Computed values

We ran r2SCAN meta-GGA on Al₅Zr₂Si (C2/m, monoclinic) and found that its V/N is 17.0 Å³ per atom. We ran HSE06 hybrid DFT on GaCuGeSiAs₂P₂ (P1, triclinic) and found that its V/N is 20.3 Å³ per atom.